Calculated properties

formula & space group & case & theory & remark & result & expt. \\
\hline
V$_{2}$Ag$_{2}$C & P$\bar{3}$m1, no. 164 & - & r2SCAN & - & net magnetic moment 0.00 μB per atom & - \\
ordered SrTe$_{0.5}$Se$_{0.5}$ & R$\bar{3}$m, no. 166 & Rb substituting for Sr (Rb$_\text{Sr}$) & r²SCAN, against HSE06's band edges & - & defect's acceptor level, above the valence-band top 0.34 eV; defect's deepest level, from the nearer band edge 0.34 eV & - \\
ordered Ba$_{0.5}$Ca$_{0.5}$O$_{2}$ & P$\bar{1}$, no. 2 & spin polarization neglected & PBE0 & - & formation energy -1.93 eV per atom & - \\
Al7C3N3 & P63mc & (0001) surface & r2SCAN & - & surface energy 1.16 J/m² & - \\
Ac$_{2}$HfSe$_{5}$ & Pnma, no. 62 & - & r2SCAN & - & net magnetic moment 0.00 μB per atom & - \\
Zr$_{6}$Al$_{6}$C$_{9}$Sb$_{2}$ & R$\bar{3}$m, no. 166 & - & r²SCAN+rVV10 & - & net magnetic moment 0.00 μB per atom & - \\
Li2CuGe & P63/mmc & - & rev-vdW-DF2 & - & volume 15.4 Å³ per atom & - \\
CsSc3O5 & P-6m2 & (0001) surface & r²SCAN+rVV10 & may be polar & surface energy 2.18 J/m² & - \\
Fe3Co4Ge & P4/mmm & (112) surface & r2SCAN & - & surface energy 2.34 J/m² & - \\
Rb$_{4}$Nb$_{9}$O$_{16}$ & Cm, no. 8 & ion: Rb, by: vacancy, directions: 1 & a learned potential (on structures that it relaxed and DFT didn't) & - & migration barrier for Rb by vacancies along the easiest path, by a learned potential 0.91 eV & - \\
Ca$_{3}$CoAs$_{4}$O$_{14}$ & C2, no. 5 & neutral O vacancy (V$_\text{O}$) & r²SCAN+U & - & change of the net moment by a vacancy 0.00 μB & - \\
KTe4 & P21/c & interstitial H & r2SCAN & - & binding energy of one added H atom -0.95 eV; volume that one added H atom takes up 10.8 Å³; change of the cell's net moment with one H atom added 1 μB & - \\
KZr$_{2}$Se$_{3}$S & Cmcm, no. 63 & - & r²SCAN+rVV10 & - & formation energy -1.59 eV per atom & - \\
Pb$_{5}$Ta$_{4}$O$_{15}$ & P$\bar{3}$m1, no. 164 & (0001) slab, slab: large & the study of adsorption in HSE06+D4 (starting from r²SCAN's structures) & - & adsorption energy of OH by HSE06+D4 2.38 eV & - \\
K5Pt2H2S4O12ICl4 & Cm & - & r2SCAN & - & volume 19.9 Å³ per atom & - \\
CrB$_{2}$ & Pmmn, no. 59 & - & r2SCAN & - & formation energy -0.22 eV per atom & CrB2 (hexagonal, P6/mmm): formation enthalpy -30 kcal/mol, or -0.434 eV/atom \\